Within r2SCAN, Mn2SeSO8 in Amm2 (+2% (001) biaxial strain) is found to have a hole mass (harmonic mean over directions) of 1.229 m_e, a largest spin moment on one atom of 4.583 μB, an energy relative to the unstrained cell of 3.764 meV/atom and a mean in-plane stress, positive in tension of 2.636 GPa.